InGaZnO₄ in the amorphous phase, In atom (bonded to 6 O; 3.95 Å from the defect) at an O vacancy (charge 0; the missing O was bonded to 1 In, 1 Ga and 2 Zn; nearest metals In at 1.7 Å, Ga at 1.7 Å, Zn at 2.4 Å, Zn at 2.8 Å and In at 3.6 Å); HSE06 on r2SCAN geometries (remark: such values missed their lab check, which had only other elements; a learned potential made the glass); ¹¹⁵In NMR quadrupolar coupling parameter C_Q 156 MHz